Calculated properties

[PBEsol (partly with r2SCAN force constants) + T-matrix and Boltzmann transport] cubic BAs, In-for-B substitution (In_{B}), neutral, 1e20 defects/cm³ (remark: the same calculation in r2SCAN missed its lab check; from a small supercell, whose images affect the defect strongly): avg. phonon-defect scattering rate (ΔIFC only, f = 1.5 THz) = 0.24 ns⁻¹, avg. phonon-defect scattering rate (ΔIFC only, f = 2 THz) = 0.87 ns⁻¹, avg. phonon-defect scattering rate (ΔIFC only, f = 3 THz) = 9.8 ns⁻¹, avg. phonon-defect scattering rate (ΔIFC only, f = 4 THz) = 120 ns⁻¹, avg. phonon-defect scattering rate (ΔIFC only, f = 6 THz) = 53 ns⁻¹, avg. phonon-defect scattering rate (ΔIFC only, f = 8 THz) = 34 ns⁻¹
[ωB97M-V//ωB97X-D3(BJ)] dissociation of gaseous TaCl5(OH2)⁻ into TaCl5⁻ and H2O (remark: not checked against measurements): dissociation energy D_0 = 0.59 eV
[HSE06-D3(BJ)//r2SCAN+rVV10] F-terminated m-HfO2(-111) (18.3 F nm⁻²), ligand transfer F* + Al(CH3)3 → CH3* + AlF(CH3)2, which hands CH3 to a top Hf atom (originally bonded to 5 F and 3 O), 1.31 nm² cell (remark: r2SCAN+rVV10 missed its lab check on barriers; a higher saddle may lie on the way; the starting site has a lower form; the surface is metastable, as it has a lower form): intrinsic activation energy (relative to the adsorbed reactant) = 0.35 eV, energy of the transition state relative to the isolated reactants = -0.51 eV, energy barrier of the back reaction from the adsorbed products = 0.98 eV, overall barrier height with desorption, max(Ej − Ei) for state j after state i = 1.66 eV
[r2SCAN+rVV10] Pca2_1 HfO2:(Y,Gd) with 3.12% Y and 3.12% Gd on the cation sublattice and 1.56% charge-compensating V_O on the O sublattice, stress-free, one quasi-random Hf30YGdO63 cell: volumetric mass density = 10.236 g/cm³, effective infrared-active mode frequency = 304 cm^-1
[transition-state theory on ωB97M-V//r2SCAN+rVV10] non-crystalline SiO2 with 4.1 surface OH groups per square nanometer, reaction O-H* + AlMe3 → O-AlMe2* + CH4 (AlMe3 = trimethylaluminium) at a full inhibitor layer of (dimethylamino)trimethylsilane (bound by SiMe3(NMe2) + H* → SiC3H9* + C2H7N; 2.8 per nm²), 1.45 nm² cell, gas at 10 Pa (remark: not checked against measurements; one patch of a glass that a learned potential made; the slab has a lower form; with estimated vibrations): common logarithm of the net per-site reaction rate in s⁻¹ at 150 °C, competition from other reactions ignored = -8.9, common logarithm of the net per-site reaction rate in s⁻¹ at 250 °C, competition from other reactions ignored = -7.8, common logarithm of the net per-site reaction rate in s⁻¹ at 350 °C, competition from other reactions ignored = -7.1
[rev-vdW-DF2] CH3CH2C(O)CHCHCHCH(ads) → CH3CH2C(O)CHCHCHC(ads) + H(ads) on the Ru(0001) surface (remark: this method missed its lab check): intrinsic activation energy of the surface step, from the adsorbed reactant = 0.35 eV
[HSE06 (relaxed in HSE06)] interstitial O2 in a-InGaZnO with In:Ga:Zn = 1:2:1, mean over sites beside voids (remark: a learned potential made the glass; not checked against measurements, and a related check on crystals missed): effective U parameter (correlation energy) = 0.30 eV
[DFT-r2SCAN] F at an interstitial site in a-In2O3, at a site where it rests at charge -1 as a fluoride ion, with F bonded to In at 2.24 Å, In at 2.40 Å, In at 2.41 Å, In at 2.58 Å, Fermi level at the conduction band minimum, against ½F2 (remark: a learned potential made the glass; not checked against measurements; one site in one model): energy required to form the defect in charge state -1 = -3.31 eV
[transition-state theory on PBEsol with r2SCAN+rVV10's prefactor] individual Ir adatom on Cu(110) at +3% (tensile) in-plane biaxial strain (remark: not checked against measurements; the adatom is metastable, as it's lower once it enters or rearranges the surface): per-path rate constant for hopping in the direction with the second-lowest barrier at 25 °C = 5.5e-24 s⁻¹, per-path rate constant for hopping in the direction with the second-lowest barrier at 100 °C = 7.6e-17 s⁻¹, per-path rate constant for hopping in the direction with the second-lowest barrier at 250 °C = 1e-08 s⁻¹, per-path rate constant for hopping in the direction with the second-lowest barrier at 400 °C = 0.00034 s⁻¹
[ωB97M-V//r2SCAN+rVV10] hydroxylated (-111) surface of monoclinic ZrO2, with 4.5 bridging OH groups per nm², reaction Mo(CO)6 → MoC6O6* (in which its C bonds to the surface's O), 1.33 nm² cell (remark: r2SCAN+rVV10 missed its lab check on barriers): Ea from the adsorbed state = 1.03 eV, apparent barrier (transition state vs. separated reactants) = 0.28 eV
[r2SCAN+rVV10] wurtzite-phase ZnO(0001), hydroxylated at 5.6 bridging OH per nm², with a subsequently adsorbed load of 5.5 HF per nm², 1.08 nm² cell (remark: a rebuilt layer, which a real surface needn't reach; from a provisional projection; the polar slab has an unscreened field): mean ICOHP in the starting surface of the oxygen–zinc back bonds that remain intact, surface O subsequently bonded to 1 added H = -1.35 eV, post-modification mean ICOHP of surviving back bonds to Zn at surface O bonded to 1 added H = -1.89 eV
[RPBE on rescaled r2SCAN geometries] RhSi in P2_13, freestanding [100]-oriented nanowire, 0.59 nm in diameter,, 10 atoms per repeat, as Rh5Si5, 300 K, current along the wire (remark: not checked against measurements; partly reconstructed from the ideal cut): ballistic conductance = 1.00 G₀, Sharvin conductance per unit cross section GSh/A = 0.276 ×10¹⁵ S/m², ballistic conductance per unit area relative to bulk = 2.71, conductivity ratio σ/σ_bulk assuming equal, constant relaxation times = 6.04
[LAK on r2SCAN geometries] SiGe:Ga (F-43m, [Ga] = 1.5×10²¹ cm⁻³, 6.25% of the Ge sublattice), ordered alloy, periodic array of neutral dopants, at the undoped r2SCAN lattice, no spin-orbit coupling (remark: not checked against measurements): impurity scattering potential for holes (rms matrix element times cell volume) at q = 0.80 Å⁻¹ and 0.36 eV from the valence band edge = 85 eV Å³
[transition-state theory on ωB97M(2)//PBE0-D3(BJ)] gas-phase reaction Ge(iPr)Cl3 → GeHCl3 + propene (remark: not checked against measurements): log10 of the high-pressure-limit rate constant in s⁻¹ at 200 °C = -27.7, log10 of the high-pressure-limit rate constant in s⁻¹ at 300 °C = -20.6, log10 of the high-pressure-limit rate constant in s⁻¹ at 400 °C = -15.5
[non-spin-polarized r2SCAN+rVV10//rev-vdW-DF2] Ni(CH2CHCH2)(CH2CCH2)(a) → Ni(CH2CHCH2)(a) + CH2CCH2(a) at the NiSi2(111) surface (remark: the same calculation in rev-vdW-DF2 missed its lab check; these minima needn't be the lowest): ETS − E_min, with min the local minimum just before the transition state = 0.028 eV, ETS − E(local minimum just after the TS) = 1.098 eV
[PBE0-D3(BJ)] gaseous [ZnCl(OiPr)]2: permanent dipole moment = 0.06 D, HOMO level = -8.12 eV, calculated HOMO–LUMO gap = 6.99 eV, zero-point energy (ZPE) = 524.8 kJ/mol, S° at T = 298 K = 583 J/(mol K), harmonic frequency of the strongest IR band = 1153 cm^-1
[r2SCAN+rVV10] coherently strained Ru on Cu(111), 2 monolayers: WF = 5.17 eV, shortest bond from the contact layer to a substrate Cu atom = 2.65 Å, average Bader charge of the first-layer atoms = 0.00 e, magnitude of the Hirshfeld spin population N↑ − N↓ per atom in the top layer = 0.00 μ_B, εd − EF (top layer) = -1.93 eV
[transition-state theory on r2SCAN+rVV10] bare Mo(110), trimethylindium adsorbed on a full inhibitor layer of aniline (bound by aniline → C6H6N* + ½ H2; 2.6 per nm²), 1.54 nm² cell, gas at 10 Pa (remark: not checked against measurements; with estimated vibrations): log10 of the equilibrium fractional coverage by the intact molecule at 250 °C, ignoring reactions = -5.3
[ωB97M-V//ωB97X-D3(BJ)] the gas-phase dissociation Ta(CF3)F4⁻ → TaF4 + CF3⁻ (remark: not checked against measurements): dissociation energy D_0 = 2.78 eV
[RPBE ΔSCF on r2SCAN+rVV10 geometries] clean RuAl(110) surface, O atom (bonded to C, and to 2 Al and Ru of the surface) of intact adsorbed acetone, coverage 1.00 per nm² (remark: not checked against measurements): core-level O 1s binding-energy shift (relative to O bonded to C in gaseous acetone, after adding the adsorbate-free surface's work function) = -1.42 eV
[PBE0-D3(BJ)//ωB97X-D3(BJ)] the gas-phase abstraction SiH2I2 + Cl → SiHI2 + HCl: ΔHr(T = 298 K) = -78.6 kJ/mol
[ωB97M-V//ωB97X-D3(BJ)] the gas-phase dissociation Ca(allyl)2⁺ → Ca(allyl) + allyl⁺ (remark: not checked against measurements): dissociation energy D_0 = 3.85 eV
[PBEsol on r2SCAN+rVV10 geometries] rutile TiO2 with 2 Ti replaced by Sc and 1 by W in a supercell of 8 formula units, lowest arrangement found, stress-free, space group Imm2, the ideal rutile cell's axes a ≤ b (remark: not checked against measurements): a-axis Born effective charge averaged over the Ti atoms = 5.76 e, average Born dynamical charge of Ti along b = 5.76 e, mean titanium Born dynamical charge along c = 7.13 e, a-axis Born effective charge averaged over the Sc atoms = 4.12 e, average Born dynamical charge of Sc along b = 4.12 e, mean scandium Born dynamical charge along c = 5.13 e
[DFT-r2SCAN] hydrogen interstitial near the heterointerface of an amorphous Al2O3 film on amorphous InGa3Zn2O8, 0.6 Å into the amorphous Al2O3 from interface 1, bonded to 1 O at charge +1, bonded to 2 O at charge -1 (remark: one site in one model; a metastable level in HSE06; the H stays a proton, with its electrons on the stack's own atoms; the same calculation in HSE06 missed its lab check): Et − Ev (0/-1), a-InGa3Zn2O8 = 0.87 eV
[B3LYP-D4/C-PCM] first intermediate in the aqueous cleavage of the Ga-O bond of [Ga(OH)3-OSi(OH)3]⁻ (a cluster model of a silicate of Ga) by H3PO4, 3 further explicit waters, etchant at 1 mol/L, a path on which the metal first binds the new group; at this point: with the bond whole and a new group other than water on the metal: Ga-O bond distance (bond to the leaving group) = 1.864 Å
[DFT-r2SCAN] InGaZnO4 in the amorphous state, O atom (bonded to 1 In, 2 Ga and 1 Zn; 3.25 Å from the defect) at an O vacancy holding one H (charge +1; as H on metal; the missing O was bonded to 2 In and 1 Zn; nearest metals In at 2.1 Å, In at 2.1 Å, Zn at 2.3 Å, Ga at 2.9 Å and Zn at 3.1 Å) (remark: not checked against measurements; a learned potential made the glass; the structure isn't a minimum in HSE06; without the cell's charged background, about 0.2 eV higher per unit of positive charge; with the core hole its sign may differ): initial-state O 1s binding energy relative to the average for oxygen in the defect-free film = 0.33 eV, ΔEB(O 1s, initial state) with respect to the same site in the defect-free cell = 0.07 eV
[r2SCAN molecular dynamics] pristine W(100), one impact of a neutral 15 eV He atom, incident along the normal, on a line that passes 1.18 Å from W at the top and 1.37 Å from W 1.5 Å below the top, slab at 0 K, depths below the host's highest atom, negative above it (remark: one trajectory, not a mean): projectile nearest-neighbour distance after 0.5 fs = 3.48 Å, projectile nearest-neighbour distance after 2.9 fs = 2.88 Å, projectile nearest-neighbour distance after 5.3 fs = 2.30 Å, projectile nearest-neighbour distance after 7.8 fs = 1.78 Å, projectile nearest-neighbour distance after 10.4 fs = 1.40 Å, projectile nearest-neighbour distance after 13.4 fs = 1.50 Å
[DFT-r2SCAN] interstitial O in amorphous In-Ga-O with an In/Ga atomic ratio of 1/1, at a site where it rests at charge 0 as a peroxide ion, with O bonded to Ga at 1.89 Å, In at 2.21 Å, and O bonded to In at 2.15 Å, Ga at 2.27 Å, In at 2.37 Å, Fermi level at the conduction band minimum, against ½O2 (remark: a learned potential made the glass; not checked against measurements, and a related check on crystals missed; a single hole may be bound too weakly; one site in one model): energy required to form the defect in charge state -1 = 0.47 eV
[HSE06 on r2SCAN geometries] amorphous In-Ga-Zn oxide (In:Ga:Zn = 1:1:2), Ga atom (bonded to 4 O at 1.80 to 1.88 Å), defect-free, quenched sample 1 (remark: such values missed their lab check; a learned potential made the glass): NQCC C_Q for Ga-71 = 20.4 MHz
[r2SCAN+rVV10] O3 adsorbed on bare β-Si3N4(0001), coverage 0.67 per nm², intact (remark: the surface is metastable, as it has a lower form; at best metastable, as a reacted form is lower in r2SCAN+rVV10): shortest adsorbate–surface O–Si distance = 1.69 Å, largest O-O bond length change, adsorbed minus free molecule = 0.296 Å
[DFT-r2SCAN] AlAs, Li-for-Al substitution (Li_{Al}): dNN(Li–As) at q = -1 = 2.42 Å, displacement of Li from the lattice site in charge state -1 = 0.05 Å, dNN(Li–As) at q = -2 = 2.42 Å, displacement of Li from the lattice site in charge state -2 = 0.08 Å
[PBE0-D3(BJ)] gas-phase reaction AlMe2Cl → AlMe2 + Cl (remark: not checked against measurements): ΔH_diss(298 K) of the bond = 500.5 kJ/mol, reaction entropy change at 298 K, 1 bar = 127 J/(mol K)